Simulation summary

low-density a-InGaZnO4 model with ρ = 5.24 g·cm⁻³, In atom (bonded to 5 O; 3.79 Å from the defect) at an O vacancy (charge 0; the missing O was bonded to 2 Ga and 1 Zn; nearest metals Zn at 1.5 Å, Ga at 1.5 Å, Ga at 2.6 Å, In at 3.3 Å and In at 3.8 Å) by LAK on r2SCAN geometries (remark: such values missed their lab check, which had only other elements; a learned potential made the glass; includes a lasting rearrangement of the glass) -> nuclear quadrupole interaction constant C_Q(¹¹⁵In) 241 MHz
amorphous In-Ga-Zn-O (In:Ga:Zn = 4:1:1), In atom (bonded to 6 O; 3.84 Å from the defect) at an O vacancy holding one H (charge +1; as H on metal; the missing O was bonded to 2 In, 1 Ga and 1 Zn; nearest metals Ga at 2.0 Å, Zn at 2.2 Å, In at 2.4 Å, In at 2.6 Å and In at 2.8 Å) by LAK on r2SCAN geometries (remark: such values missed their lab check, which had only other elements; a learned potential made the glass) -> nuclear quadrupole interaction constant C_Q(¹¹⁵In) 335 MHz
amorphous In-Zn oxide (In:Zn = 5:1), In atom (bonded to 6 O; 3.26 Å from the defect) at interstitial H (charge -1; as H on metal; nearest metals In at 2.0 Å, In at 2.0 Å, In at 2.7 Å, In at 3.1 Å and In at 3.2 Å) by LAK on r2SCAN geometries (remark: such values missed their lab check, which had only other elements; a learned potential made the glass; usually not the lowest form at this charge; includes a lasting rearrangement of the glass) -> nuclear quadrupole interaction constant C_Q(¹¹⁵In) -175 MHz
amorphous In-Ga-Zn-O (In:Ga:Zn = 3:1:2), In atom (bonded to 6 O; 3.82 Å from the defect) at an O vacancy holding two H (charge 0; as two H on metals; the missing O was bonded to 2 In, 1 Ga and 1 Zn; nearest metals In at 2.1 Å, In at 2.1 Å, Ga at 2.3 Å, Zn at 2.8 Å and Ga at 3.3 Å) by LAK on r2SCAN geometries (remark: such values missed their lab check, which had only other elements; a learned potential made the glass; includes a lasting rearrangement of the glass) -> nuclear quadrupole interaction constant C_Q(¹¹⁵In) -279 MHz
amorphous In-Ga-Zn-O (In:Ga:Zn = 10:1:1), In atom (bonded to 4 O and 1 H; to 5 O without the defect; 2.08 Å from the defect) at an O vacancy holding one H (charge -1; as H on metal; the missing O was bonded to 3 In; nearest metals In at 2.1 Å, In at 2.1 Å, In at 3.1 Å, In at 3.6 Å and Ga at 3.7 Å) by DFT-r2SCAN (remark: such values missed their lab check, which had only other elements; a learned potential made the glass; it may ionize in a larger cell; metals trap two of the electrons, and in HSE06 such forms are almost never as stable as charge +1; includes a lasting rearrangement of the glass) -> nuclear quadrupole interaction constant C_Q(¹¹⁵In) -253 MHz, electric-field-gradient (EFG) asymmetry η 0.39
amorphous In-Ga-Zn oxide (In:Ga:Zn = 4:2:3), In atom (bonded to 5 O at 2.06 to 2.29 Å), defect-free, quenched sample 5 by LAK on r2SCAN geometries (remark: such values missed their lab check, which had only other elements; a learned potential made the glass) -> nuclear quadrupole interaction constant C_Q(¹¹⁵In) -104 MHz
amorphous In-Ga-O with In:Ga = 2:1, In atom (bonded to 6 O; 3.06 Å from the defect) at interstitial H (charge -1; as H on metal; nearest metals In at 1.9 Å, Ga at 2.4 Å, In at 2.6 Å, Ga at 2.9 Å and In at 3.0 Å) by LAK on r2SCAN geometries (remark: such values missed their lab check, which had only other elements; a learned potential made the glass; usually not the lowest form at this charge) -> nuclear quadrupole interaction constant C_Q(¹¹⁵In) -349 MHz
amorphous In-Ga-Zn-O (In:Ga:Zn = 1:1:2), In atom (bonded to 5 O and 1 H; to 6 O without the defect; 2.28 Å from the defect) at an O vacancy holding two H (charge +2; as one H on metal and a hydroxyl; the missing O was bonded to 3 In and 1 Zn; nearest metals Zn at 1.9 Å, In at 2.0 Å, In at 2.3 Å, In at 2.9 Å and Zn at 3.7 Å) by DFT-r2SCAN (remark: such values missed their lab check, which had only other elements; a learned potential made the glass) -> nuclear quadrupole interaction constant C_Q(¹¹⁵In) -278 MHz, electric-field-gradient (EFG) asymmetry η 0.31
amorphous In-Ga-O with In:Ga = 3:1, In atom (bonded to 4 O at 2.06 to 2.13 Å), defect-free, quenched sample 1 by HSE06 on r2SCAN geometries (remark: such values missed their lab check, which had only other elements; a learned potential made the glass) -> nuclear quadrupole interaction constant C_Q(¹¹⁵In) -196 MHz
amorphous In2O3, In atom (bonded to 5 O; to 6 O without the defect; 2.62 Å from the defect) at an O vacancy holding one H (charge +1; as H on metal; the missing O was bonded to 4 In; nearest metals In at 1.8 Å, In at 2.6 Å, In at 2.6 Å, In at 3.6 Å and In at 3.6 Å) by LAK on r2SCAN geometries (remark: such values missed their lab check, which had only other elements; a learned potential made the glass; includes a lasting rearrangement of the glass) -> nuclear quadrupole interaction constant C_Q(¹¹⁵In) 298 MHz
amorphous In-Ga-Zn oxide (In:Ga:Zn = 5:1:3), In atom (bonded to 5 O; 2.80 Å from the defect) at interstitial H (charge -1; as a hydroxyl; nearest metals Zn at 2.4 Å, Ga at 2.5 Å, In at 2.6 Å, In at 2.7 Å and In at 2.8 Å) by DFT-r2SCAN (remark: such values missed their lab check, which had only other elements; a learned potential made the glass; metals trap two of the electrons, and in HSE06 such forms are almost never as stable as charge +1; the sign means little, as η is near 1) -> nuclear quadrupole interaction constant C_Q(¹¹⁵In) 34 MHz, electric-field-gradient (EFG) asymmetry η 0.93
amorphous In-Zn oxide (In:Zn = 1:3), In atom (bonded to 5 O at 2.12 to 2.24 Å), defect-free, quenched sample 4 by DFT-r2SCAN (remark: such values missed their lab check, which had only other elements; a learned potential made the glass; the sign means little, as η is near 1) -> nuclear quadrupole interaction constant C_Q(¹¹⁵In) -158 MHz, electric-field-gradient (EFG) asymmetry η 0.94
amorphous In-Ga-Zn-O (In:Ga:Zn = 5:1:6), In atom (bonded to 6 O; 3.72 Å from the defect) at an O vacancy holding one H (charge -1; as H on metal; the missing O was bonded to 4 In; nearest metals In at 1.7 Å, In at 2.2 Å, In at 2.3 Å, In at 2.6 Å and In at 3.7 Å) by LAK on r2SCAN geometries (remark: such values missed their lab check, which had only other elements; a learned potential made the glass; it may ionize in a larger cell; metals trap two of the electrons, and in HSE06 such forms are almost never as stable as charge +1; the sign means little, as η is near 1) -> nuclear quadrupole interaction constant C_Q(¹¹⁵In) -179 MHz
amorphous In-Ga-Zn-O (In:Ga:Zn = 3:1:1), In atom (bonded to 5 O at 2.07 to 2.26 Å), defect-free, quenched sample 2 by HSE06 on r2SCAN geometries (remark: such values missed their lab check, which had only other elements; a learned potential made the glass) -> nuclear quadrupole interaction constant C_Q(¹¹⁵In) -163 MHz
amorphous In-Ga-O with In:Ga = 1:1, In atom (bonded to 5 O at 2.04 to 2.16 Å) (the lower in coupling of 2 such), defect-free, quenched sample 4 by HSE06 on r2SCAN geometries (remark: such values missed their lab check, which had only other elements; a learned potential made the glass; the sign means little, as η is near 1) -> nuclear quadrupole interaction constant C_Q(¹¹⁵In) -189 MHz
amorphous In-Zn-O with In:Zn = 1:1, In atom (bonded to 5 O; 3.23 Å from the defect) at an O vacancy holding two H (charge +2; as one H on metal and a hydroxyl; the missing O was bonded to 2 In and 1 Zn; nearest metals Zn at 1.9 Å, In at 2.0 Å, In at 2.3 Å, In at 3.2 Å and In at 3.4 Å) by HSE06 on r2SCAN geometries (remark: such values missed their lab check, which had only other elements; a learned potential made the glass; the sign means little, as η is near 1) -> nuclear quadrupole interaction constant C_Q(¹¹⁵In) 272 MHz
amorphous In-Ga-Zn-O (In:Ga:Zn = 2:1:1), In atom (bonded to 5 O; to 6 O without the defect; 2.68 Å from the defect) at an O vacancy (charge +2; the missing O was bonded to 1 In, 2 Ga and 1 Zn; nearest metals Ga at 2.1 Å, Ga at 2.2 Å, In at 2.7 Å, Ga at 3.0 Å and Zn at 3.1 Å) by LAK on r2SCAN geometries (remark: such values missed their lab check, which had only other elements; a learned potential made the glass; includes a lasting rearrangement of the glass) -> nuclear quadrupole interaction constant C_Q(¹¹⁵In) 263 MHz
amorphous In-Ga-Zn-O (In:Ga:Zn = 2:1:2), In atom (bonded to 5 O and 1 H; to 6 O without the defect; 1.88 Å from the defect) at an O vacancy holding two H (charge 0; as two H on metals; the missing O was bonded to 3 In and 1 Ga; nearest metals Ga at 1.9 Å, In at 2.3 Å, In at 2.6 Å, In at 2.6 Å and Ga at 3.3 Å) by LAK on r2SCAN geometries (remark: such values missed their lab check, which had only other elements; a learned potential made the glass) -> nuclear quadrupole interaction constant C_Q(¹¹⁵In) -223 MHz